formula & system & method & remark & result \\
\hline
Si–Si scission by HF(aq) in SiF3-SiF3 (Si cluster model) & 3 extra explicit H2O, [etchant] = 1 M, associative pathway & ωB97M-V/C-PCM//B3LYP-D4 & this method missed its lab check; rough, as its top isn't a saddle & overall free-energy barrier ΔG‡ (25 °C, largest climb from the reactants or any earlier minimum) 60.4 kJ mol⁻¹; log₁₀(k_TST/s⁻¹) per bond (25 °C, [etchant] = 1 M) 2.2 \\
aqueous Si–N hydrolysis of the SiF3-N(SiH3)2 cluster model of SiN_x with water as the attacking species & associative mechanism, in pure water, 2 extra water molecules treated explicitly & ωB97M-V/SMD//B3LYP-D4 & this method missed its lab check; ωB97M-V's Si-N barriers are far below those from measured etch rates & overall free-energy barrier ΔG‡ (25 °C, largest climb from the reactants or any earlier minimum) 40.9 kJ mol⁻¹; log10 of the reaction rate per bond in 1/s from the Eyring equation for pure water at 25 °C 5.6 \\
reaction of Si(NH2)F2-N(SiH3)2 (cluster model of silicon nitride) with HO2⁻ in water that cleaves the Si-N bond of the cluster while leaving the O-O bond of HO2⁻ intact & 3 extra explicit H2O, [etchant] = 1 M, associative pathway & LC-ωPBE-D3(BJ)/SMD//B3LYP-D4 & this method missed its lab check; probably overstates the barrier, as another protonated group would leave first; ωB97M-V's Si-N barriers are far below those from measured etch rates & overall free-energy barrier ΔG‡ (25 °C, largest climb from the reactants or any earlier minimum) 49.8 kJ mol⁻¹; log₁₀(k_TST/s⁻¹) per bond (25 °C, [etchant] = 1 M) 4.1 \\
H3PO4 attack on a SiF3-OSiH3 cluster representing SiO2 with Si–O bond rupture in aqueous medium & 4 extra explicit H2O, [etchant] = 1 M, associative pathway & r2SCAN-D4/SMD//B3LYP-D4 & this method missed its lab check & overall free-energy barrier ΔG‡ (25 °C, largest climb from the reactants or any earlier minimum) 42.1 kJ mol⁻¹; log₁₀(k_TST/s⁻¹) per bond (25 °C, [etchant] = 1 M) 5.4 \\
aqueous-phase Si–N bond scission by H3PO4 + H3O⁺ in the SiCN model cluster Si(CH3)2(NH2)-NHSiH3 & associative alternative to the most favorable pathway found, 1 M etchant as a preformed complex, 3 added explicit waters & LC-ωPBE-D3(BJ)/SMD//B3LYP-D4 & this method missed its lab check; rough, as a constrained structure stands in for a saddle; ωB97M-V's Si-N barriers are far below those from measured etch rates & overall free-energy barrier ΔG‡ (25 °C, largest climb from the reactants or any earlier minimum) 34.5 kJ mol⁻¹ \\
aqueous Si-N acid hydrolysis of Si(NH2)3-NH2 (SiN cluster model) with H3O⁺ & microsolvated by 2 extra waters, 1 mol/L etchant, associative route, not the most favorable path found & r2SCAN-D4/SMD//B3LYP-D4 & this method missed its lab check; ωB97M-V's Si-N barriers are far below those from measured etch rates & overall free-energy barrier ΔG‡ (25 °C, largest climb from the reactants or any earlier minimum) 37.9 kJ mol⁻¹ \\
aqueous hydrolysis of the Si–O bond in the Al silicate model cluster SiF3-OAl(OH)2(H2O) with the assistance of H3PO4 & 3 extra explicit H2O, [etchant] = 1 M, associative pathway & r2SCAN-D4/SMD//B3LYP-D4 & this method missed its lab check; the metal has fewer neighbors than in many solids, so may react far more easily than its film; the metal may hold too few waters; forms with a further bridge, which can be much lower, were left out & overall free-energy barrier ΔG‡ (25 °C, largest climb from the reactants or any earlier minimum) 50.0 kJ mol⁻¹; log₁₀(k_TST/s⁻¹) per bond (25 °C, [etchant] = 1 M) 4.0 \\
H3PO4 attack on a Si(OH)2F-OSi(OH)3 cluster representing SiO2 with Si–O bond rupture in aqueous medium & microsolvated by 4 extra waters, 1 mol/L etchant, associative route, not the most favorable path found & LC-ωPBE-D3(BJ)/SMD//B3LYP-D4 & this method missed its lab check & overall free-energy barrier ΔG‡ (25 °C, largest climb from the reactants or any earlier minimum) 61.8 kJ mol⁻¹ \\
the aqueous cleavage of the Sn-O bond of Sn(CH3)2(OH)-OSn(OH)2CH3 (a cluster model of a tin-oxo resist) by H2O2 (keeping its O-O bond) & 3 further explicit waters, etchant at 1 mol/L, a path on which the metal first binds the new group & PBE0-D3(BJ)/SMD//B3LYP-D4 & this method missed its lab check; rough, as its top isn't a saddle; the metal has fewer neighbors than in many solids, so may react far more easily than its film; the metal may hold too few waters; ωB97M-V's barriers on metals are below measured ones; forms with a further bridge, which can be much lower, were left out & overall free-energy barrier ΔG‡ (25 °C, largest climb from the reactants or any earlier minimum) 19.9 kJ mol⁻¹; log₁₀(k_TST/s⁻¹) per bond (25 °C, [etchant] = 1 M) 9.3 \\
the aqueous cleavage of the Ge-Si bond of GeH2F-SiH3 (a cluster model of SiGe) by water & 3 further explicit waters, in pure water, an alternative to the lowest path found, associative path & ωB97M-V/SMD//B3LYP-D4 & this method missed its lab check; rough, as a constrained structure stands in for a saddle; ωB97M-V's barriers for Ge and SiGe are far above those from measured etch rates & overall free-energy barrier ΔG‡ (25 °C, largest climb from the reactants or any earlier minimum) 168.4 kJ mol⁻¹ \\
the aqueous cleavage of the Si-Si bond of SiH(SiH3)2-SiH3 (a cluster model of silicon) by HF2⁻ & 1 further explicit water, etchant at 1 mol/L, associative path & PBE0-D3(BJ)/SMD//B3LYP-D4 & this method missed its lab check; rough, as its top isn't a saddle; with so few waters the barrier may be far off & overall free-energy barrier ΔG‡ (25 °C, largest climb from the reactants or any earlier minimum) 127.1 kJ mol⁻¹; log₁₀(k_TST/s⁻¹) per bond (25 °C, [etchant] = 1 M) -9.5 \\
breaking by HF2⁻ in the presence of NH4⁺, in water, of the Si-Si bond of an edge SiF2-Si on a ten-atom silicon cage capped with H (a (100)-face cluster model of silicon) & associative alternative to the most favorable pathway found, 1 M etchant as a preformed complex, 3 added explicit waters & ωB97M-V/C-PCM//B3LYP-D4 & this method missed its lab check; rough, as a constrained structure stands in for a saddle & overall free-energy barrier ΔG‡ (25 °C, largest climb from the reactants or any earlier minimum) 54.1 kJ mol⁻¹ \\
Si-Si bond oxidation by H2O2 in water (silicon cluster model Si(OH)3-SiH(SiH3)2) & 3 additional explicit water molecules, 1 M etchant, stepwise oxidation, alternative to the lowest pathway found & PBE0-D3(BJ)/SMD//B3LYP-D4 & this method missed its lab check & overall free-energy barrier ΔG‡ (25 °C, largest climb from the reactants or any earlier minimum) 92.4 kJ mol⁻¹ \\
the aqueous oxidation of the Si-C bond of Si(OH)F2-CH2SiH3 (a cluster model of SiC or SiCO) by HO2⁻ & 3 further explicit waters, etchant at 1 mol/L, multistep oxidation & ωB97M-V/C-PCM//B3LYP-D4 & this method missed its lab check; B3LYP-D4 and ωB97M-V disagree, so the saddle may be misplaced; probably too high, as this functional overestimates saddles with a long O-O bond & ΔG‡ at 25 °C (maximum rise in G from the reactants or any prior on- or off-path minimum) 117.9 kJ mol⁻¹; log₁₀(k_TST/s⁻¹) per bond (25 °C, [etchant] = 1 M) -7.9 \\
B–O bond cleavage in B(OH)F-OSi(OH)3 (a borosilicate glass cluster model) by H2F3⁻ in aqueous solution & 3 extra explicit H2O, [etchant] = 1 M, associative pathway & ωB97M-V/C-PCM//B3LYP-D4 & this method missed its lab check; rough, as its top isn't a saddle & ΔG‡ at 25 °C (maximum rise in G from the reactants or any prior on- or off-path minimum) 40.8 kJ mol⁻¹; log₁₀(k_TST/s⁻¹) per bond (25 °C, [etchant] = 1 M) 5.6 \\
aqueous reaction in which the HO2⁻ anion oxidizes the germanium–silicon bond of the SiGe model cluster GeH2(SiH3)-SiH3 & 4 additional explicit water molecules, 1 M etchant, stepwise oxidation, alternative to the lowest pathway found & r2SCAN-D4/SMD//B3LYP-D4 & this method missed its lab check; ωB97M-V's barriers for Ge and SiGe are far above those from measured etch rates & overall free-energy barrier ΔG‡ (25 °C, largest climb from the reactants or any earlier minimum) 32.7 kJ mol⁻¹ \\
NbO(OH)2-NHNbO(OH)2 + H2O2 reaction (aq, Nb–N cleavage, O–O retained, cluster model of oxidized Nb nitride surface) & 3 additional explicit water molecules, 1 M etchant, alternative to the lowest pathway found, incoming group binds to the metal first & PBE0-D3(BJ)/SMD//B3LYP-D4 & this method missed its lab check; the metal has fewer neighbors than in many solids, so may react far more easily than its film; the metal may hold too few waters; ωB97M-V's barriers on metals are below measured ones; forms with a further bridge, which can be much lower, were left out & overall free-energy barrier ΔG‡ (25 °C, largest climb from the reactants or any earlier minimum) 39.7 kJ mol⁻¹ \\
the aqueous cleavage of the Y-O bond of Y(OH)F(H2O)-OY(OH)2(H2O) (a cluster model of Y2O3) by OH⁻ & 3 further explicit waters, etchant at 1 mol/L, hydrolysis & ωB97M-V/C-PCM//B3LYP-D4 & this method missed its lab check; the metal has fewer neighbors than in many solids, so may react far more easily than its film; the metal may hold too few waters; ωB97M-V's barriers on metals are below measured ones; forms with a further bridge, which can be much lower, were left out & overall free-energy barrier ΔG‡ (25 °C, largest climb from the reactants or any earlier minimum) 33.6 kJ mol⁻¹; log₁₀(k_TST/s⁻¹) per bond (25 °C, [etchant] = 1 M) 6.9 \\
the aqueous cleavage of the Hf-O bond of Hf(OH)3-OZr(OH)3 (a cluster model of doped or mixed HfO2) by H2O2 (keeping its O-O bond) & 3 further explicit waters, etchant at 1 mol/L, an alternative to the lowest path found, a path on which the metal first binds the new group & ωB97M-V/C-PCM//B3LYP-D4 & this method missed its lab check; the metal has fewer neighbors than in many solids, so may react far more easily than its film; the metal may hold too few waters; ωB97M-V's barriers on metals are below measured ones; forms with a further bridge, which can be much lower, were left out & overall free-energy barrier ΔG‡ (25 °C, largest climb from the reactants or any earlier minimum) 65.5 kJ mol⁻¹ \\
the aqueous cleavage of the Al-O bond of Al(OH)2(H2O)-OSi(OH)3 (a cluster model of a silicate of Al) by OH⁻ & 3 further explicit waters, etchant at 1 mol/L, hydrolysis & ωB97M-V/C-PCM//B3LYP-D4 & this method missed its lab check; the metal has fewer neighbors than in many solids, so may react far more easily than its film; the metal may hold too few waters; ωB97M-V's barriers on metals are below measured ones; forms with a further bridge, which can be much lower, were left out & overall free-energy barrier ΔG‡ (25 °C, largest climb from the reactants or any earlier minimum) 52.4 kJ mol⁻¹; log₁₀(k_TST/s⁻¹) per bond (25 °C, [etchant] = 1 M) 3.6 \\
the aqueous cleavage of the Sc-O bond of ScCl2(H2O)-OSc(OH)2(H2O) (a cluster model of Sc2O3) by HF with H3O⁺ & 3 further explicit waters, etchant at 1 mol/L, its parts already together, a path on which the metal first binds the new group & ωB97M-V/C-PCM//B3LYP-D4 & this method missed its lab check; the metal has fewer neighbors than in many solids, so may react far more easily than its film; the metal may hold too few waters; ωB97M-V's barriers on metals are below measured ones; forms with a further bridge, which can be much lower, were left out & overall free-energy barrier ΔG‡ (25 °C, largest climb from the reactants or any earlier minimum) 35.7 kJ mol⁻¹; log10 k (Eyring, per bond, k in s⁻¹, 25 °C, 1 M preassociated etchant) 6.5 \\
the aqueous cleavage of the Si-O bond of Si(CH3)(OH)2-OSiH3 (a cluster model of a low-k organosilicate) by F⁻ & 6 further explicit waters, etchant at 1 mol/L, associative path & r2SCAN-D4/SMD//B3LYP-D4 & this method missed its lab check & overall free-energy barrier ΔG‡ (25 °C, largest climb from the reactants or any earlier minimum) 58.9 kJ mol⁻¹; log₁₀(k_TST/s⁻¹) per bond (25 °C, [etchant] = 1 M) 2.5 \\
aqueous reaction in which the ClO⁻ anion oxidizes the silicon–germanium bond of the SiGe model cluster SiH(GeH3)(OH)-GeH3 & one-step oxidation pathway at c_etchant = 1 M, model with 3 additional explicit H₂O & PBE0-D3(BJ)/SMD//B3LYP-D4 & this method missed its lab check; only the oxidant's O transfer was searched, and its Cl transfer may be much faster; ωB97M-V's barriers for Ge and SiGe are far above those from measured etch rates & overall free-energy barrier ΔG‡ (25 °C, largest climb from the reactants or any earlier minimum) 45.3 kJ mol⁻¹; log₁₀(k_TST/s⁻¹) per bond (25 °C, [etchant] = 1 M) 4.9 \\
aqueous-phase attack of the HF2⁻ ion that cleaves the Si–N bond of SiF3-N(SiH3)2 (a cluster representing silicon nitride) & 2 extra explicit H2O, [etchant] = 1 M, associative pathway & PBE0-D3(BJ)/SMD//B3LYP-D4 & this method missed its lab check; ωB97M-V's Si-N barriers are far below those from measured etch rates & overall free-energy barrier ΔG‡ (25 °C, largest climb from the reactants or any earlier minimum) 44.5 kJ mol⁻¹; log₁₀(k_TST/s⁻¹) per bond (25 °C, [etchant] = 1 M) 5.0 \\
oxidative attack of H2O2 on the In–P bond of the In(OH)2(H2O)–PH2 cluster model of InP in water & 1 further explicit water, etchant at 1 mol/L, an alternative to the lowest path found, multistep oxidation & LC-ωPBE-D3(BJ)/SMD//B3LYP-D4 & this method missed its lab check; the metal has fewer neighbors than in many solids, so may react far more easily than its film; the metal may hold too few waters; ωB97M-V's barriers on metals are below measured ones & overall free-energy barrier ΔG‡ (25 °C, largest climb from the reactants or any earlier minimum) 150.0 kJ mol⁻¹ \\
the aqueous cleavage of the Al-N bond of AlCl2(H2O)-NHAl(OH)2(H2O) (a cluster model of AlN) by H2O2 (keeping its O-O bond) & 3 further explicit waters, etchant at 1 mol/L, an alternative to the lowest path found, a path on which the metal first binds the new group & ωB97M-V/SMD//B3LYP-D4 & this method missed its lab check; the metal has fewer neighbors than in many solids, so may react far more easily than its film; the metal may hold too few waters; ωB97M-V's barriers on metals are below measured ones; forms with a further bridge, which can be much lower, were left out & overall free-energy barrier ΔG‡ (25 °C, largest climb from the reactants or any earlier minimum) 82.3 kJ mol⁻¹ \\
the aqueous cleavage of the Si-C bond of SiF3-CH=CH2 (a cluster model of a low-k film, as made or after a plasma) by HF2⁻ & 3 further explicit waters, etchant at 1 mol/L, associative path & ωB97M-V/SMD//B3LYP-D4 & this method missed its lab check & overall free-energy barrier ΔG‡ (25 °C, largest climb from the reactants or any earlier minimum) 84.2 kJ mol⁻¹; log₁₀(k_TST/s⁻¹) per bond (25 °C, [etchant] = 1 M) -2.0; decimal logarithm of the second-order Eyring rate coefficient per bond in dm³ mol⁻¹ s⁻¹ at 25 °C and infinite dilution -0.5 \\
the aqueous cleavage of the Ge-Si bond of GeH2F-SiH3 (a cluster model of SiGe) by F⁻ & 3 further explicit waters, etchant at 1 mol/L, an alternative to the lowest path found, associative path & ωB97M-V/C-PCM//B3LYP-D4 & this method missed its lab check; rough, as a constrained structure stands in for a saddle; ωB97M-V's barriers for Ge and SiGe are far above those from measured etch rates & overall free-energy barrier ΔG‡ (25 °C, largest climb from the reactants or any earlier minimum) 137.8 kJ mol⁻¹ \\
the aqueous oxidation of the Si-Si bond of Si(OH)3-SiH2SiH3 (a cluster model of silicon) by HO2⁻ & 3 further explicit waters, etchant at 1 mol/L, multistep oxidation & ωB97M-V/C-PCM//B3LYP-D4 & this method missed its lab check & overall free-energy barrier ΔG‡ (25 °C, largest climb from the reactants or any earlier minimum) 35.4 kJ mol⁻¹; log₁₀(k_TST/s⁻¹) per bond (25 °C, [etchant] = 1 M) 6.6 \\
HF2⁻-induced splitting of AlF2(H2O)-NHAl(OH)2(H2O) (AlN model cluster) at its Al–N bond under aqueous conditions & 1 M etchant, 3 more waters treated explicitly, bond from the metal to the incoming group forms first & PBE0-D3(BJ)/SMD//B3LYP-D4 & this method missed its lab check; the metal has fewer neighbors than in many solids, so may react far more easily than its film; the metal may hold too few waters; ωB97M-V's barriers on metals are below measured ones; forms with a further bridge, which can be much lower, were left out & overall free-energy barrier ΔG‡ (25 °C, largest climb from the reactants or any earlier minimum) 35.4 kJ mol⁻¹; log₁₀(k_TST/s⁻¹) per bond (25 °C, [etchant] = 1 M) 6.6 \\
oxidative attack of Cl2 on the In–As bond of the In(OH)2(H2O)–AsH2 cluster model of InAs in water & 3 additional explicit water molecules, 1 M etchant, stepwise oxidation, alternative to the lowest pathway found & r2SCAN-D4/SMD//B3LYP-D4 & this method missed its lab check; rough, as a constrained structure stands in for a saddle; the metal has fewer neighbors than in many solids, so may react far more easily than its film; the metal may hold too few waters; ωB97M-V's barriers on metals are below measured ones & overall free-energy barrier ΔG‡ (25 °C, largest climb from the reactants or any earlier minimum) 26.8 kJ mol⁻¹ \\
aqueous reaction in which H2O2 combined with HCl oxidizes the silicon–silicon bond of Si(SiH3)3-SiH3 (a molecular model of silicon) & 1 mol dm⁻³ preassociated etchant, 3 further water molecules treated explicitly, oxidation in one elementary step & ωB97M-V/C-PCM//B3LYP-D4 & this method missed its lab check & overall free-energy barrier ΔG‡ (25 °C, largest climb from the reactants or any earlier minimum) 133.9 kJ mol⁻¹; log10 k (Eyring, per bond, k in s⁻¹, 25 °C, 1 M preassociated etchant) -10.7 \\